Computed values

TaP in I41md, freestanding 0.57 nm thick membrane with (001) surface orientation, made, 4 atomic planes, different top and bottom terminations (top: Ta), ordered array of 9 O adatoms per nm² on the upper surface, at 300 K, current flow in the better-conducting in-plane ⟨100⟩ direction by r2SCAN (remark: not checked against measurements) -> ballistic conductance per width (Fermi level shifted by -0.2 eV) 2.88 G₀/nm, ballistic conductance per width (Fermi level shifted by -0.1 eV) 3.50 G₀/nm, ballistic conductance per width (Fermi level shifted by +0.1 eV) 4.08 G₀/nm, ballistic conductance per width (Fermi level shifted by +0.2 eV) 4.15 G₀/nm
NbP in I41md, freestanding 0.67 nm thick membrane with (100) surface orientation, made, thickness: 4 atomic layers, top-side adsorbate: ordered Cl at 2.6 atoms/nm², temperature: 300 K, transport direction: [001] by r2SCAN (remark: not checked against measurements) -> ballistic conductance per width 1.92 G₀/nm, ballistic conductance per cross-sectional area 0.222 ×10¹⁵ S/m², ratio to the bulk's ballistic conductance per area 8.79, ratio to the bulk's conductivity (at the same constant relaxation time) 6.80, ratio to the clean film's ballistic conductance (along the same crystal direction) 0.805
TaC in Fm-3m, free-standing 0.47 nm thick (110) film, 3 atomic layers, 300 K, current along [1-10] by r2SCAN (remark: not checked against measurements; magnetic here, unlike the bulk, perhaps spuriously) -> ballistic conductance per width (Fermi level shifted by -0.2 eV) 6.34 G₀/nm, ballistic conductance per width (Fermi level shifted by -0.1 eV) 6.16 G₀/nm, ballistic conductance per width (Fermi level shifted by +0.1 eV) 5.09 G₀/nm, ballistic conductance per width (Fermi level shifted by +0.2 eV) 5.09 G₀/nm
Ta2N in P-3m1, freestanding 2.94 nm thick membrane with (0001) surface orientation, made, 18-atomic-layer slab, both surfaces Ta-terminated, unrelaxed spacing of 1.26 Å to the subsurface N layer, T = 300 K, transport along [1-100] by r2SCAN (remark: not checked against measurements) -> ballistic conductance per width (Fermi level shifted by -0.2 eV) 18.6 G₀/nm, ballistic conductance per width (Fermi level shifted by -0.1 eV) 19.0 G₀/nm, ballistic conductance per width (Fermi level shifted by +0.1 eV) 20.9 G₀/nm, ballistic conductance per width (Fermi level shifted by +0.2 eV) 21.7 G₀/nm
Ru2Al3 in I4/mmm, freestanding 0.44 nm thick membrane with (110) surface orientation, made, 2-layer slab at 300 K, current in the [1-1-1] direction by r2SCAN (remark: not checked against measurements; magnetic here, unlike the bulk, perhaps spuriously; functionals differ widely on its moments) -> ballistic conductance per width 4.05 G₀/nm, ballistic conductance per cross-sectional area 0.722 ×10¹⁵ S/m², ratio to the bulk's ballistic conductance per area 2.21, ratio to the bulk's conductivity (at the same constant relaxation time) 1.95, share of the ballistic conductance in the majority spin channel 44 %
Nb in Im-3m, freestanding 1.17 nm thick membrane with (110) surface orientation, made, thickness: 5 atomic layers, top-side adsorbate: ordered N at 6.4 atoms/nm², temperature: 300 K, transport direction: [001] by RPBE on rescaled r²SCAN geometries (remark: not checked against measurements; functionals differ widely on its moments) -> ballistic conductance per width 19.8 G₀/nm, ballistic conductance per cross-sectional area 1.30 ×10¹⁵ S/m², ratio to the bulk's ballistic conductance per area 0.684, ratio to the bulk's conductivity (at the same constant relaxation time) 0.520, ratio to the clean film's ballistic conductance (along the same crystal direction) 0.800
CuAl2 in I4/mcm, free-standing 1.12 nm thick (101) film, 18 atomic layers, both faces Al-terminated and cut 0.34 Å above the next Cu layer, with 4.3 O atoms/nm² adsorbed in an ordered layer on the top face, 300 K, current along [010] by PBEsol on rescaled r²SCAN geometries (remark: not checked against measurements) -> ballistic conductance per width 7.69 G₀/nm, ballistic conductance per cross-sectional area 0.529 ×10¹⁵ S/m², ratio to the bulk's ballistic conductance per area 0.555, ratio to the bulk's conductivity (at the same constant relaxation time) 0.297
NbAs in I41md, free-standing 0.69 nm thick (100) film, 4 atomic layers, with 2.4 Cl atoms/nm² adsorbed in an ordered layer on the top face, 300 K, current along [010] by PBEsol + non-self-consistent spin-orbit coupling on rescaled r²SCAN geometries (remark: not checked against measurements; a slightly lower magnetic state may exist) -> ballistic conductance per width 3.04 G₀/nm, ballistic conductance per cross-sectional area 0.342 ×10¹⁵ S/m², ratio to the bulk's ballistic conductance per area 7.38, ratio to the bulk's conductivity (at the same constant relaxation time) 3.69
RhAl in Pm-3m, free-standing 0.43 nm thick (111) film, 5 atomic layers, both faces Al-terminated, 300 K, current along [1-21] by PBEsol on rescaled r²SCAN geometries (remark: not checked against measurements) -> ballistic conductance per width 3.33 G₀/nm, ballistic conductance per cross-sectional area 0.601 ×10¹⁵ S/m², ratio to the bulk's ballistic conductance per area 1.38, ratio to the bulk's conductivity (at the same constant relaxation time) 0.819
HfSi2 in Cmcm, freestanding 1.82 nm thick membrane with (001) surface orientation, made, 10-layer slab at 300 K, current in the [1-10] direction by r2SCAN (remark: not checked against measurements) -> ballistic conductance per width (Fermi level shifted by -0.2 eV) 5.66 G₀/nm, ballistic conductance per width (Fermi level shifted by -0.1 eV) 5.52 G₀/nm, ballistic conductance per width (Fermi level shifted by +0.1 eV) 2.89 G₀/nm, ballistic conductance per width (Fermi level shifted by +0.2 eV) 1.80 G₀/nm
Ni in Fm-3m, free-standing 0.52 nm thick (100) film, 3 atomic layers, 300 K, current along [001] by RPBE on rescaled PBEsol geometries (remark: not checked against measurements) -> ballistic conductance per width 11.2 G₀/nm, ballistic conductance per cross-sectional area 1.63 ×10¹⁵ S/m², ratio to the bulk's ballistic conductance per area 0.924, ratio to the bulk's conductivity (at the same constant relaxation time) 0.963, share of the ballistic conductance in the majority spin channel 31 %
Os2Al3 in I4/mmm, free-standing 0.36 nm thick (101) film, 6 atomic layers, both faces Al-terminated and cut 0.59 Å above the next Al layer, 300 K, current along [010] by PBEsol + non-self-consistent spin-orbit coupling on rescaled r²SCAN geometries (remark: not checked against measurements) -> ballistic conductance per width (Fermi level shifted by -0.2 eV) 1.89 G₀/nm, ballistic conductance per width (Fermi level shifted by -0.1 eV) 2.37 G₀/nm, ballistic conductance per width (Fermi level shifted by +0.1 eV) 2.05 G₀/nm, ballistic conductance per width (Fermi level shifted by +0.2 eV) 1.45 G₀/nm
TiSi2 in Cmcm, freestanding 1.58 nm thick membrane with (010) surface orientation, made, 11-atomic-layer slab, both surfaces Si-terminated, unrelaxed spacing of 1.99 Å to the subsurface Ti layer, T = 300 K, transport along [100] by RPBE on rescaled r²SCAN geometries (remark: not checked against measurements) -> ballistic conductance per width 10.5 G₀/nm, ballistic conductance per cross-sectional area 0.509 ×10¹⁵ S/m², ratio to the bulk's ballistic conductance per area 1.43, ratio to the bulk's conductivity (at the same constant relaxation time) 1.51
WC in P-6m2, freestanding 1.28 nm thick membrane with (0001) surface orientation, made, 9-atomic-layer slab, W termination on both surfaces, ordered Cl overlayer adsorbed on the upper one at a coverage of 6.8 atoms/nm², 300 K, current ∥ [11-20] by r2SCAN (remark: not checked against measurements; the adsorbed atoms are so close that they probably repel and overlap) -> ballistic conductance per width (Fermi level shifted by -0.2 eV) 5.36 G₀/nm, ballistic conductance per width (Fermi level shifted by -0.1 eV) 5.28 G₀/nm, ballistic conductance per width (Fermi level shifted by +0.1 eV) 5.39 G₀/nm, ballistic conductance per width (Fermi level shifted by +0.2 eV) 5.62 G₀/nm
Ru in P63/mmc, freestanding 2.99 nm thick membrane with (0001) surface orientation, made, thickness: 14 atomic layers, top-side adsorbate: ordered F at 7.9 atoms/nm², temperature: 300 K, transport direction: [1-100] by r2SCAN (remark: not checked against measurements) -> ballistic conductance per width (Fermi level shifted by -0.2 eV) 50.7 G₀/nm, ballistic conductance per width (Fermi level shifted by -0.1 eV) 51.7 G₀/nm, ballistic conductance per width (Fermi level shifted by +0.1 eV) 53.2 G₀/nm, ballistic conductance per width (Fermi level shifted by +0.2 eV) 53.3 G₀/nm
OsSi in Pm-3m, freestanding 1.03 nm thick membrane with (100) surface orientation, made, conduction along [011] at 300 K, 7 layers of atoms, each face ending in silicon by PBEsol + non-self-consistent spin-orbit coupling on rescaled r²SCAN geometries (remark: not checked against measurements; functionals differ widely on its moments) -> ballistic conductance per width 10.4 G₀/nm, ballistic conductance per cross-sectional area 0.783 ×10¹⁵ S/m², ratio to the bulk's ballistic conductance per area 2.29, ratio to the bulk's conductivity (at the same constant relaxation time) 1.06